crystal & space group & case & method & remark & result & observed \\
\hline
Ba4InO & - & (001) film, about 9 Å thick (on the ordered crystal's own axes) & rev-vdW-DF2 & - & density of states within about 0.2 eV of the Fermi level 1.195 states/eV per atom & - \\
Fe3Al2Si3 & P-1 & S substituting for Si (11-fold site), 1 in 12 & TASK & doubtful & net spin moment of the cell 2 μB; largest spin moment on one atom 0.993 μB & - \\
ZrS & I41md & Mo substituting for Zr, 1 in 18 & hybrid DFT (HSE06) & doubtful: the k-points may have missed a band edge, or a crossing of bands & theoretical widest gap near the Fermi level 0.236 eV; theoretical gap between filled and empty levels 0.236 eV & undoped ZrS (NaCl type, Fm-3m): band gap 0 eV (a metal, no gap) \\
ZrIn6 & Fm-3m & - & DFT (LDA) & - & density of states within about 0.4 eV of the Fermi level 0.525 states/eV per atom & - \\